Computed values

Crystal; Space group; Theory; Result
YSc2HfAs4; P2/m; r²SCAN; "elastic constant (C44) 81.5 GPa; elastic constant (C55) 81.5 GPa; elastic constant (C66) 66.5 GPa; elastic constant (C15) -21.7 GPa; elastic constant (C25) 21.4 GPa; elastic constant (C35) -1.0 GPa"
CsCeS2; R-3m; r²SCAN+rVV10; "elastic constant (C11) 76.0 GPa; elastic constant (C12) 22.9 GPa; elastic constant (C13) 26.0 GPa; elastic constant (C33) 74.4 GPa; elastic constant (C44) 23.5 GPa; elastic constant (C14) 9.3 GPa"